Calculated properties

MgPtPd2 (P4/mmm) by HSE12s -> Debye temperature ΘD from the average sound velocity 276.2 K